Crystal, Space group, Case, Functional, Minimum Si–S interatomic distance in charge state +2 [Å], Si dopant offset from the lattice site at q = +2 [Å], Minimum Si–S interatomic distance in charge state 0 [Å], Si dopant offset from the lattice site at q = 0 [Å]
Zn4SeS3, P-43m, "Si on Zn's site, an ordered alloy", HSE06, 2.16, 0.04, 2.45, 0.47